{"compound": "β-Si3N4", "space_group": "P63/m", "system": "Os on Si's site, charge +1, spin 1/2, about Cs symmetry, nucleus: Os with 4 N at 1.84 to 1.96 Å, part of the defect and with the most spin", "method": "DD-PBE0 on HSE06 geometries", "remark": "transition-metal guests' couplings missed their lab check; the orbital term is left out, and may be large; the isotropic part lacks core polarization", "b(¹⁸⁹Os) (with A∥ = a + 2b) [MHz]": -73.5}
{"compound": "amorphous Ga-Zn oxide (Ga:Zn = 1:5)", "system": "O atom (of a hydroxyl; neighbours Zn at 2.01 Å (which has 4 O), Zn at 2.04 Å (4 O), Zn at 2.11 Å (4 O); H at 0.992 Å; 0.99 Å from the defect) at interstitial H (charge -1; as a hydroxyl; nearest metals Zn at 2.4 Å, Ga at 2.4 Å, Zn at 2.5 Å, Zn at 2.7 Å and Zn at 2.7 Å)", "method": "HSE06 ΔSCF on r2SCAN geometries", "remark": "a learned potential made the glass; metals trap two of the electrons, and in HSE06 such forms are almost never as stable as charge +1; includes a lasting rearrangement of the glass; without the cell's charged background, about 0.2 eV higher per unit of positive charge", "ΔBE(O 1s) relative to the O mean in the defect-free film [eV]": 0.64}
{"compound": "the gas-phase protolysis HfF4 + PH3 → Hf(PH2)F3 + HF", "method": "PW6B95-D3(BJ)//ωB97X-D3(BJ)", "remark": "the same calculation in ωB97M-V missed its lab check on transition metals' reaction enthalpies", "298 K reaction enthalpy [kJ/mol]": 163.0}
{"compound": "amorphous oxide of Ga and Zn in the atomic ratio 1:1", "system": "O atom (of a hydroxyl; neighbours Ga at 1.83 Å (which has 4 O), Ga at 1.92 Å (5 O); H at 1.013 Å; 1.01 Å from the defect) at interstitial H (charge +1; as a hydroxyl; nearest metals Zn at 2.5 Å, Ga at 2.5 Å, Ga at 2.5 Å, Ga at 2.6 Å and Zn at 2.8 Å), broadened by 1 eV, energy scale aligned to the experimental peak of ZnO", "method": "LAK with a full core hole on r2SCAN geometries", "remark": "not checked against measurements; a learned potential made the glass; includes a lasting rearrangement of the glass", "O K-edge XANES peak height (absolute cross section, peak 1 of 3) [Mb]": 0.79, "peak absorption cross section at the oxygen K edge (2nd peak out of 3) [Mb]": 1.30, "absolute height of the 3rd of 3 oxygen K-edge absorption peaks [Mb]": 0.95}